Computed values

The reaction [C4H9S]* + Co(CO)3(NO) → [C4H9S]Co(CO)2(NO)* + CO at a full inhibitor layer of butanethiol (bound by BuSH → C4H9S* + ½ H2; 6.1 per nm²) on bare Cu(111) (1.48 nm² cell, gas at 10 Pa) was studied in transition-state theory on rev-vdW-DF2//r2SCAN+rVV10 (remark: not checked against measurements; from a constrained structure, not a true saddle; the final products' energy is unknown; with estimated vibrations), where its log10 of the net rate per site in s⁻¹, ignoring competing reactions (150 °C) equals -42.9, its log10 of the net rate per site in s⁻¹, ignoring competing reactions (250 °C) equals -34.7 and its log10 of the net rate per site in s⁻¹, ignoring competing reactions (350 °C) equals -29.2. Within transition-state theory on optB88-vdW//r2SCAN+rVV10, the reaction MoF6 → MoF5* + F* at a full inhibitor layer of butanal (bound by butanal → C4H7O* + ½ H2; 4.0 per nm²), less one molecule per cell, on clean (110) facet of W (in-plane cell area 1.48 nm², pressure of the gas 10 Pa) (remark: not checked against measurements; the product can fall back, so it assumes a further step that takes 1 s; with estimated vibrations) is found to have a log10 of the net rate per site in s⁻¹, ignoring competing reactions (250 °C) of 1.1, a log10 of the net rate per site in s⁻¹, ignoring competing reactions (400 °C) of 0.8 and a log10 of the net rate per site in s⁻¹, ignoring competing reactions (550 °C) of 0.7. The reaction O-H* + MoCl5 → O-MoCl4* + HCl at a full inhibitor layer of 3-hexyne (bound by hexyne + H* → C6H11*; 2.7 per nm²), less one molecule per cell, on amorphous WO3 with 4.1 OH per nm² (a model of tungsten's native oxide) (1.46 nm² cell, gas at 10 Pa) was studied in transition-state theory on r2SCAN+rVV10 (remark: not checked against measurements; from a constrained structure, not a true saddle; one patch of a glass that a learned potential made; the products lie above the transition state; with estimated vibrations), where its log10 of the net rate per site in s⁻¹, ignoring competing reactions (250 °C) equals -1.6, its log10 of the net rate per site in s⁻¹, ignoring competing reactions (400 °C) equals -1.1 and its log10 of the net rate per site in s⁻¹, ignoring competing reactions (550 °C) equals -0.8. Within transition-state theory on HSE06-D3(BJ)//r2SCAN+rVV10, the reaction O-H* + Hf(NMe2)4 → O-Hf(NMe2)3* + HNMe2 (Hf(NMe2)4 = tetrakis(dimethylamido)hafnium) at a full inhibitor layer of phenylphosphonic acid (bound by PhPO3H2 + OH* → PC6H5O3* + H* + H2O; 3.3 per nm²), less one molecule per cell, on non-crystalline HfO2 with 6.7 surface OH groups per square nanometer (in-plane cell area 1.19 nm², pressure of the gas 10 Pa) (remark: not checked against measurements; one patch of a glass that a learned potential made; with estimated vibrations) is found to have a log10 of the net rate per site in s⁻¹, ignoring competing reactions (150 °C) of -0.5, a log10 of the net rate per site in s⁻¹, ignoring competing reactions (250 °C) of -1.5 and a log10 of the net rate per site in s⁻¹, ignoring competing reactions (350 °C) of -2.1. The reaction [C8H17O3P]H* + Hf(NMe2)4 → [C8H17O3P]Hf(NMe2)3* + HNMe2 (Hf(NMe2)4 = tetrakis(dimethylamido)hafnium) at a full inhibitor layer of octylphosphonic acid (bound by OctPO3H2 + OH* → PC8H18O3* + H2O; 4.1 per nm²) on non-crystalline SiO2 with 4.1 surface OH groups per square nanometer (in-plane cell area 1.45 nm², pressure of the gas 10 Pa) was studied in transition-state theory on r2SCAN+rVV10 (remark: not checked against measurements; a product has no bond to the surface, and might desorb; one patch of a glass that a learned potential made; other bonds change too; the slab has a lower form; with estimated vibrations), where its log10 of the net rate per site in s⁻¹, ignoring competing reactions (150 °C) equals -19.1, its log10 of the net rate per site in s⁻¹, ignoring competing reactions (250 °C) equals -16.5 and its log10 of the net rate per site in s⁻¹, ignoring competing reactions (350 °C) equals -14.7. Within transition-state theory on rev-vdW-DF2//r2SCAN+rVV10, the reaction MoCl5 → MoCl4* + Cl* at a full inhibitor layer of butanal (bound by butanal + H* → C4H9O*; 3.0 per nm²), less one molecule per cell, on hydroxylated m-ZrO2(-111) slab carrying 4.5 bridging OH per nm² (in-plane cell area 1.33 nm², pressure of the gas 10 Pa) (remark: not checked against measurements; an unconfirmed saddle; in the adsorbed product the ligand only bridges to the surface; other bonds change too; the true top may be higher; with estimated vibrations) is found to have a log10 of the reverse rate constant in s⁻¹ (400 °C) of 8.5. The reaction [C4H11Si]* + Ru(tmm)(CO)3 → [C4H11Si]Ru(tmm)(CO)2* + CO (Ru(tmm)(CO)3 = tricarbonyl(trimethylenemethane)ruthenium) at a full inhibitor layer of butylsilane (bound by SiH3(nBu) → SiC4H11* + ½ H2; 5.6 per nm²), less one molecule per cell, on bare TiN(100) (1.78 nm² cell, gas at 10 Pa) was studied in transition-state theory on rev-vdW-DF2//r2SCAN+rVV10 (remark: not checked against measurements; from a constrained structure, not a true saddle; the final products' energy is unknown; with estimated vibrations), where its log10 of the net rate per site in s⁻¹, ignoring competing reactions (150 °C) equals -53.5, its log10 of the net rate per site in s⁻¹, ignoring competing reactions (250 °C) equals -43.8 and its log10 of the net rate per site in s⁻¹, ignoring competing reactions (350 °C) equals -37.1. The reaction Ru(tmm)(CO)3 → C7H5O3Ru* + H* (by C-H scission; Ru(tmm)(CO)3 = tricarbonyl(trimethylenemethane)ruthenium) at a full inhibitor layer of (dimethylamino)dimethyl(octyl)silane (bound by SiMe2(nOct)(NMe2) → SiC12H28N* + ½ H2; 1.9 per nm²), less one molecule per cell, on clean (0001) facet of Ru (simulation cell cross-section 1.57 nm²) was studied in rev-vdW-DF2//r2SCAN+rVV10 (remark: not checked against measurements; the reference layer relaxed to a lower form), where its reaction energy (from the separated reactants to the adsorbed products) equals -1.15 eV. Within r2SCAN+rVV10, the reaction C7H5O2* + H* → PhCOOH at a full inhibitor layer of benzoic acid (bound by PhCOOH + OH* → C7H5O2* + H2O; 4.5 per nm²) on non-crystalline Al2O3 with 7.2 surface OH groups per square nanometer (simulation cell cross-section 1.11 nm²) (remark: this method missed its lab check on layers' densities and losses; one patch of a glass that a learned potential made; the saddle may be that of another motion; the slab has a lower form) is found to have an activation barrier of 1.22 eV. The reaction [C4H9O3P]H* + MoF6 → [C4H9O3P]MoF5* + HF at a full inhibitor layer of butylphosphonic acid (bound by BuPO3H2 → PC4H10O3* + ½ H2; 5.9 per nm²), less one molecule per cell, on bare Mo(110) (1.54 nm² cell, gas at 10 Pa) was studied in transition-state theory on rev-vdW-DF2//r2SCAN+rVV10 (remark: not checked against measurements; each molecule is taken to wait as the bound ion; from a constrained structure, not a true saddle; the adsorbed precursor is ionized, so this holds only at about one per cell; the reference layer relaxed to a lower form; the top may be a constrained point on the way into the layer; with estimated vibrations), where its log10 of the net rate per site in s⁻¹, ignoring competing reactions (250 °C) equals -4.2, its log10 of the net rate per site in s⁻¹, ignoring competing reactions (400 °C) equals -0.6 and its log10 of the net rate per site in s⁻¹, ignoring competing reactions (550 °C) equals 0.3. Within r2SCAN+rVV10, the reaction Ru(dmbd)(CO)3 → Ru(dmbd)(CO)2* + CO (Ru(dmbd)(CO)3 = tricarbonyl(2,3-dimethylbutadiene)ruthenium) on hydroxylated (0001) face of hexagonal La2O3 at an areal OH density of 10.0 nm⁻² (simulation cell cross-section 1.20 nm²) (remark: the slab has a lower form; the surface has many forms, and lower ones may exist) is found to have a length of the new Ru-O bond in the product of 2.20 Å. Within transition-state theory on optB88-vdW//r2SCAN+rVV10, the reaction Ru(cymene)(chd) → Ru(cymene)* + chd* (Ru(cymene)(chd) = (1,3-cyclohexadiene)(p-cymene)ruthenium) on clean (0001) facet of Co (in-plane cell area 1.47 nm², pressure of the gas 10 Pa) (remark: r2SCAN+rVV10 missed its lab check on sticking probabilities; a lower, reacted state exists) is found to have a log10 of the net rate per site in s⁻¹, ignoring competing reactions (150 °C) of 3.2, a log10 of the net rate per site in s⁻¹, ignoring competing reactions (250 °C) of 2.6, a log10 of the net rate per site in s⁻¹, ignoring competing reactions (350 °C) of 2.0 and a log10 of the net rate per site in s⁻¹, ignoring competing reactions (450 °C) of 1.7. The reaction Ru(dmpd)* + H2 → RuH(dmpd)* + H* (with that H on an atom that held the fragment) on β-Si3N4(0001) with 6.0 OH and 6.0 NH per nm², carrying the product of O-H* + Ru(dmpd)2 → O-Ru(dmpd)* + Hdmpd (simulation cell cross-section 1.50 nm²) was studied in optB88-vdW//r2SCAN+rVV10 (remark: not checked against measurements; the precursor's own reaction is doubtful; the slab has a lower form), where its activation barrier (from the adsorbed state) equals 0.79 eV, its transition-state energy (relative to the separated reactants) equals 0.61 eV and its reaction energy (from the separated reactants to the adsorbed products) equals 0.16 eV. Within ωB97M-V//r2SCAN+rVV10, the reaction Si-H* + Hf(OiPr)4 → Si-OiPr* + HfH(OiPr)3 (Hf(OiPr)4 = tetraisopropoxohafnium) on silicon (100) surface, 2×1 dimer reconstruction, with one hydrogen atom on each dimer atom (simulation cell cross-section 2.36 nm²) (remark: not checked against measurements) is found to have a reaction energy (from the separated reactants to the adsorbed products) of -0.69 eV, a reaction energy (from the separated reactants to the separated products) of 0.57 eV and a desorption energy of the gaseous product of 1.26 eV. Within transition-state theory on r2SCAN+rVV10, MoO2Cl2 adsorbed on a full inhibitor layer of aniline (bound by aniline → C6H6N* + H*; 4.5 per nm²), less one molecule per cell, on clean C54-TiSi2(001) (simulation cell cross-section 1.57 nm²) (remark: not checked against measurements; a ligand has nearly transferred in the adsorbed state; the slab has a lower form; with estimated vibrations) is found to have a Arrhenius activation energy of molecular desorption (400 °C) of 2.49 eV, a log10 of the rate constant of molecular desorption in s⁻¹ (250 °C) of -4.7, a log10 of the rate constant of molecular desorption in s⁻¹ (400 °C) of 0.6 and a log10 of the rate constant of molecular desorption in s⁻¹ (550 °C) of 4.0. Within r2SCAN+rVV10, tricarbonyl(trimethylenemethane)ruthenium adsorbed on a full inhibitor layer of butanal (bound by butanal → C4H7O* + ½ H2; 5.4 per nm²), less one molecule per cell, on clean (111) facet of Pt (simulation cell cross-section 1.67 nm²) (remark: not checked against measurements; the reference layer relaxed to a lower form) is found to have a molecular adsorption energy (negative if bound) of -0.52 eV. The reaction O-H* + Hf(MeCp)2Me2 → O-Hf(MeCp)Me2* + MeCpH (Hf(MeCp)2Me2 = dimethylbis(methylcyclopentadienyl)hafnium) on native oxide of molybdenum, modeled as amorphous MoO3 with 4.1 OH per nm² (simulation cell cross-section 1.46 nm²) was studied in optB88-vdW//r2SCAN+rVV10 (remark: not checked against measurements; one patch of a glass that a learned potential made), where its reaction energy (from the separated reactants to the separated products) equals -1.00 eV. Within rev-vdW-DF2//r2SCAN+rVV10, the reaction Ru(tmm)(CO)3 → Ru(tmm)(CO)2* + CO (Ru(tmm)(CO)3 = tricarbonyl(trimethylenemethane)ruthenium) at a full inhibitor layer of 3-hexyne (bound by hexyne → C6H10*; 0.6 per nm²) on non-crystalline RuO2 skin on Ru(0001) carrying 3.8 OH groups per nm² (native oxide of ruthenium, modelled) (simulation cell cross-section 1.57 nm²) (remark: not checked against measurements; a spectator ligand has slipped on or left its metal; from a constrained structure, not a true saddle; its electronic state is in doubt; one patch of a glass that a learned potential made; the true top may be higher) is found to have a transition-state energy (relative to the separated reactants) of 0.78 eV and a shift of the transition-state energy by the inhibitor (inhibited less uninhibited surface, each at its best site) of 0.19 eV.